{"compound": "BAs", "system": "ultrathin sheet", "method": "PBE+D3(BJ)", "average in-plane Young's modulus Y2D [N/m]": 117.7}
{"compound": "Sb2Se3", "system": "sheet", "method": "DFT-PBE", "average in-plane Young's modulus Y2D [N/m]": 65.55}
{"compound": "GeNBr", "system": "ultrathin sheet", "method": "DFT-PBE", "average in-plane Young's modulus Y2D [N/m]": 147.6}
{"compound": "ScSnSbTe4", "system": "sheet", "method": "DFT-PBEsol", "average in-plane Young's modulus Y2D [N/m]": 74.23}
{"compound": "CrOCl", "system": "sheet", "method": "DFT-PBEsol", "average in-plane Young's modulus Y2D [N/m]": 133.4, "maximum site-projected spin moment [μB]": 2.376}
{"compound": "CrSe2", "system": "ultrathin sheet", "method": "PET-OMat-S (machine-learned potential)", "average in-plane Young's modulus Y2D [N/m]": 28.99}
{"compound": "WSe2", "system": "ultrathin sheet", "method": "revPBE", "average in-plane Young's modulus Y2D [N/m]": 111.8}
{"compound": "CdBr2", "system": "ultrathin sheet", "method": "DFT-PBEsol", "average in-plane Young's modulus Y2D [N/m]": 25.71}
{"compound": "Al2SeS", "system": "ultrathin sheet", "method": "DFT-PBE", "average in-plane Young's modulus Y2D [N/m]": 73.24}
{"compound": "ScSbSe2Te", "system": "ultrathin sheet", "method": "DFT-PBEsol", "average in-plane Young's modulus Y2D [N/m]": 66.21}
{"compound": "ScSbSeTe2", "system": "ultrathin sheet", "method": "PET-OMat-S (machine-learned potential)", "average in-plane Young's modulus Y2D [N/m]": 51.47}
{"compound": "Sb2S3", "system": "sheet", "method": "DFT-PBE", "average in-plane Young's modulus Y2D [N/m]": 72.08}